Calculated properties

r2SCAN meta-GGA run on tetragonal CdHg₂ZnTe₄ in P4̄m2, #115, -1% (110) biaxial strain finished: lowest zone-center optical phonon frequency (negative if imaginary) = 22.00 cm^-1
PET-MAD-S 1.6 (machine-learned potential) run on ZnCuAl in Ama2 (remark: doubtful: it relaxed to a cell whose proportions differ from the given one's by over 8%) finished: heat of formation = -0.09 eV per atom
DFT-LDA run on Mg2HgZnSe4 in I-42m finished: electron effective mass m* = 0.11 m_0
BEEF-vdW run on tetragonal Zr₄Ag₃In in P4/mmm, #123 finished: heat of formation = -0.06 eV per atom
PET-OMat-S (machine-learned potential) run on cubic ZnIn₂Se₄ in Fd3̄m, #227 finished: heat of formation = -0.54 eV per atom
DFT-LDA run on rhombohedral CaMgTl₂Br₆ in R3̄, #148 finished: average volume per atom = 29.4 Å^3/atom
r2SCAN meta-GGA run on rhombohedral Be₂Zn₃Se₄Te in R3m, #160 finished: lowest zone-center optical phonon frequency (negative if imaginary) = 41.05 cm^-1
r2SCAN meta-GGA run on trigonal TiNb₂CN₂ in P3̄m1, #164 finished: bulk resistivity at room temperature = 41.4 μΩ cm
DFT-LDA run on monoclinic Rb₂H₂S in C2/c, #15 finished: lowest zone-center optical phonon frequency (negative if imaginary) = -89.17 cm^-1
WC run on cubic Sr₂RuBO₆ in Fm3̄m, #225 (remark: not the ground state) finished: DOS near EF (about ±0.2 eV) = 0.468 states/eV per atom, electron spin polarization in an energy window around EF = -6.38 %, maximum local spin moment = 0.704 μ_B
DD-PBE0 run on rhombohedral Mg₃N₂ in R3̄c, #167, under uniaxial strain of +1% in the [0001] direction, other dimensions fixed finished: calculated energy band gap = 2.34 eV; vs measured: unstrained Mg3N2 (anti-bixbyite, Ia-3): band gap 2.8 eV
DFT (PBEsol) run on AgCu2PS4 in Pmn21, +2.4% uniaxial strain along [010] (remark: doubtful) finished: static dielectric constant κ = 11.0
HSE06 hybrid DFT run on triclinic V₂AlZn₂ in P1, #1 finished: DOS near EF (about ±0.4 eV) = 0.314 states/eV per atom, maximum phonon frequency at Γ (simulation cell) = 353.3 cm^-1
MACE-MPA-0 (machine-learned potential) run on rhombohedral YInS₂ in R3̄m, #166 finished: modulus of rigidity (Hill average) = 21.78 GPa, Young's modulus (Voigt–Reuss–Hill average) = 54.12 GPa, C11 = 75.97 GPa, C12 = 15.20 GPa, C13 = 16.01 GPa, C33 = 69.40 GPa
rev-vdW-DF2 run on Ti4CN2 in I4/mmm finished: heat of formation = -1.49 eV per atom
DFT (PBEsol) run on hexagonal Cu₃Sn in P6₃/mmc, #194, (112̄0) in-plane biaxial strain of +3%, no out-of-plane cell relaxation (remark: without LO-TO splitting) finished: highest Γ-point phonon frequency = 192 cm^-1
SevenNet-0 (machine-learned potential) run on cubic ScTiMn₄ in F4̄3m, #216 finished: average volume per atom = 13.4 Å^3/atom
DFT (PBEsol) run on Au3Pd2In in P-6m2 finished: lowest zone-center optical phonon frequency (negative if imaginary) = 38.13 cm^-1, e-ph resistivity at 300 K (I ∥ ab) = 6.091 μΩ cm, ρc (phonon-limited, 300 K) = 7.997 μΩ cm, electron-phonon coupling constant λ = 0.238, electron mean free path at 300 K = 18.11 nm
DFT (PBEsol) run on hexagonal ScTlSe₂ in P6₃/mmc, #194 (remark: without LO-TO splitting) finished: highest Γ-point phonon frequency = 288 cm^-1
r²SCAN+rVV10 run on triclinic NaVOBr₃Cl in P1, #1 (remark: doubtful) finished: reciprocal of the direction-averaged inverse hole effective mass = 1.354 m_0
HISS run on cubic ZrIrCoAl in F4̄3m, #216, +2.4% (001) biaxial strain finished: magnetization M = 0.25 Bohr magnetons per atom
DFT (PBEsol) run on tetragonal V₃Ta₂TiC₆ in P4mm, #99 finished: average volume per atom = 9.8 Å^3/atom
DFT-LDA run on hexagonal AuCu₃ in P6₃/mmc, #194, same cell size and shape as PdCu₃ finished: DOS near EF (about ±0.2 eV) = 0.305 states/eV per atom
HSE06 hybrid DFT run on Th3P4-type Hf₃N₄, +3% uniaxial deformation along [110] finished: calculated minimum vertical band gap = 1.928 eV, elastic strain energy = 7.527 meV per atom, uniaxial stress (tension positive) = 6.443 GPa; vs measured: unstrained Hf3N4 (cubic Th3P4 type, I-43d): band gap 1.8 eV (nearly direct; spectroscopy combined with theory, soft X-ray spectroscopy)